When the (13-1) surface plane of Sr8Hf7ZrN16 (C2/m, No. 12) is calculated with r2SCAN, the γ_surf is 1.01 J m-2. We ran r²SCANh on NaCa23Sn4O32 (Cmmm, No. 65) and found that its E_f is -2.89 eV/atom. When MgAuGa (P-62m, No. 189) is calculated with r2SCAN, the ρ_calc is 9.11 g/cm3, the energy relative to competing phases is -34 meV per atom, the cohesive energy Ec is 3.11 eV/atom and the Fermi-level density of states is 0.27 per eV per atom. We ran rev-vdW-DF2 on CaC (calcium monocarbide) (C2/m, No. 12) and found that its net spin moment is 0.00 μ_B/atom. When a neutral Hf vacancy defect (VHf) in Ba4HfTi3O12 (I4mm, No. 107) is calculated with r2SCAN, the net magnetic moment of the vacancy supercell relative to the pristine supercell is 2 Bohr magnetons. We ran the study of a defect (r²SCAN, against HSE06's band edges) on a Fe interstitial (Fe_i) in Sr3Ga2O6 (I4/mmm, No. 139) and found that its defect formation energy (DFE) with EF at the center of the band gap, under defect-favoring growth conditions is 2.13 eV and its interstitial formation energy at mid-gap (elemental reference) is 2.13 eV. We ran the study of doping limits (r²SCAN, against HSE06's band edges) on KGe3As3 (Pbam, No. 55) and found that its upper limit of the Fermi level under n-type doping, measured down from the CBM is 0.05 eV. When Sc2TeSe2 (Fddd) is calculated with HSE06, the calculated direct band gap is 0.84 eV, the ρ_calc is 4.74 g/cm3 and the energy relative to competing phases is 14 meV per atom.